Compound  Symmetry  Functional  Result
Li2ZnSn2  No. 141  r2SCAN  Zn-3d N(E_F) per eV per Zn atom 0.003; Sn-5s N(E_F) per eV per Sn atom 0.036; Sn-5p N(E_F) per eV per Sn atom 0.14
Sc6Mg2CS  Fm-3m  r2SCAN  Sc-3d N(E_F) per eV per Sc atom 1.02; C-2p N(E_F) per eV per C atom 0.035; S-3p N(E_F) per eV per S atom 0.015
Y2In2Al  No. 12  r2SCAN  Y-4d N(E_F) per eV per Y atom 1.04; In-5s N(E_F) per eV per In atom 0.026; In-5p N(E_F) per eV per In atom 0.30; Al-3p N(E_F) per eV per Al atom 0.23
Hf2FeCo  No. 123  r2SCAN  Hf-5d N(E_F) per eV per Hf atom 0.33; Fe-3d N(E_F) per eV per Fe atom 0.41; Co-3d N(E_F) per eV per Co atom 0.19
Mg3Au4Ga7  C2/m  r2SCAN  Au-5d N(E_F) per eV per Au atom 0.068; Ga-4s N(E_F) per eV per Ga atom 0.087; Ga-4p N(E_F) per eV per Ga atom 0.31
HfZrTiNi2Pd2As4  Pm  r2SCAN  As-4p N(E_F) per eV per As atom 0.076
Mg4InSn  No. 123  r2SCAN  In-5s N(E_F) per eV per In atom 0.023; In-5p N(E_F) per eV per In atom 1.02; Sn-5s N(E_F) per eV per Sn atom 0.009; Sn-5p N(E_F) per eV per Sn atom 0.40
Rh2NbIn  Fm-3m  r2SCAN  Rh-4d N(E_F) per eV per Rh atom 0.96; Nb-4d N(E_F) per eV per Nb atom 1.32; In-5s N(E_F) per eV per In atom 0.018; In-5p N(E_F) per eV per In atom 0.27
ZrPt  No. 63  r2SCAN  Zr-4d N(E_F) per eV per Zr atom 0.47; Pt-5d N(E_F) per eV per Pt atom 0.095
ZrFeIr4Zn2  P4/mmm  r2SCAN  Zr-4d N(E_F) per eV per Zr atom 0.13; Fe-3d N(E_F) per eV per Fe atom 0.12; Ir-5d N(E_F) per eV per Ir atom 0.25; Zn-3d N(E_F) per eV per Zn atom 0.007
In8Ga  No. 139  r2SCAN  In-5s N(E_F) per eV per In atom 0.13; In-5p N(E_F) per eV per In atom 0.24; Ga-4s N(E_F) per eV per Ga atom 0.11; Ga-4p N(E_F) per eV per Ga atom 0.28
Ti4Zn5Al2  No. 10  r2SCAN  Ti-3d N(E_F) per eV per Ti atom 0.85; Zn-3d N(E_F) per eV per Zn atom 0.012; Al-3p N(E_F) per eV per Al atom 0.15
YHf2NiCu2Al3  No. 38  r2SCAN  Y-4d N(E_F) per eV per Y atom 0.83; Hf-5d N(E_F) per eV per Hf atom 1.05; Ni-3d N(E_F) per eV per Ni atom 0.28; Cu-3d N(E_F) per eV per Cu atom 0.15; Al-3p N(E_F) per eV per Al atom 0.34
Au4Sb  No. 74  r2SCAN  Au-5d N(E_F) per eV per Au atom 0.076; Sb-5s N(E_F) per eV per Sb atom 0.054; Sb-5p N(E_F) per eV per Sb atom 0.46
V4Mo3Ru  No. 123  r2SCAN  V-3d N(E_F) per eV per V atom 0.44; Mo-4d N(E_F) per eV per Mo atom 0.43; Ru-4d N(E_F) per eV per Ru atom 0.34
HfCo12B6  No. 166  r2SCAN  Hf-5d N(E_F) per eV per Hf atom 0.49; Co-3d N(E_F) per eV per Co atom 0.79; B-2p N(E_F) per eV per B atom 0.17